## CaN6 [Fddd], -3.6% biaxial strain in the (100) plane, other dimensions held
LMBJ results
CBM effective mass: 1.08 m_0

## Ca3MgMo4O16 [C2, No. 5], +4.5% shear strain between [001] and [010]
DFT-PBEsol results
remark: doubtful
CBM effective mass: 7.19 m_0

## KAg2BiCl6 [R-3]
WC results
CBM effective mass: 0.96 m_0

## FeGa3 [P42/mnm], +2.25% shear strain between [100] and [001]
DFT-r2SCAN results
CBM effective mass: 0.95 m_0

## Ga2MgTe4 [Aem2, No. 39]
DFT-PBEsol results
CBM effective mass: 0.25 m_0

## As3LiO8 [C2/m, No. 12], +3% biaxial strain in the (001) plane
DFT-PBEsol results
CBM effective mass: 0.50 m_0

## CGe [P3m1, No. 156], at 4 GPa
HISS results
CBM effective mass: 0.46 m_0

## C4CaO4 [I41/amd, No. 141], -0.8% uniaxial strain along [100]
LAK results
CBM effective mass: 1.98 m_0

## Zn4O3S [I-42m], -0.8% uniaxial strain along [110]
DFT-HSE06 results
CBM effective mass: 0.21 m_0

## Br4CuIn [C2/m, No. 12]
r2SCAN+D3(BJ) results
CBM effective mass: 0.43 m_0

## BSb [P42/mnm, No. 136], +1.2% shear strain between [110] and [001]
TASK results
CBM effective mass: 0.35 m_0

## SiSn [F-43m, No. 216], +1.5% biaxial strain in the (111) plane, other dimensions held
GLLB-SC results
CBM effective mass: 0.14 m_0

## Cd4OS3 [Pmn21, No. 31], +1.5% uniaxial strain along [100]
DFT-PBEsol results
CBM effective mass: 0.09 m_0

## Cl5GaNa4 [C2/m, No. 12], +2% biaxial strain in the (001) plane
DFT-PBEsol results
CBM effective mass: 0.85 m_0

## LaCuF6 [R-3m]
DFT-r2SCAN results
CBM effective mass: 1.25 m_0

## Cl2P [P-1, No. 2]
r2SCAN+D3(BJ) results
CBM effective mass: 1.23 m_0

## La2Hf2O7 [P21], on the lattice of La2Ti2O7
DFT-r2SCAN results
CBM effective mass: 2.31 m_0

## MgPb4S2Se3 [R-3m, No. 166]
AM05+U results
CBM effective mass: 0.23 m_0

## As4CdGe2Mg [P1, No. 1]
DFT-PBEsol results
remark: doubtful: the gap is so narrow that the bands may be inverted
CBM effective mass: 0.03 m_0

## N2SnZn [P21/c, No. 14]
r2SCAN+D3(BJ) results
CBM effective mass: 0.08 m_0

## AsF5Fr2O [I4mm, No. 107], at 1.5 GPa
DFT-HSE06 results
CBM effective mass: 0.57 m_0

## F6SbTl [R-3, No. 148]
DFT-r2SCAN results
CBM effective mass: 1.01 m_0

## C16H11BrO [P21/c, No. 14], at 3 GPa
HSE06+D3 results
remark: doubtful
CBM effective mass: 4.76 m_0

## Br2C4F6Te [C2/c, No. 15], at 1.5 GPa
r2SCAN+D3(BJ) results
remark: doubtful
CBM effective mass: 3.03 m_0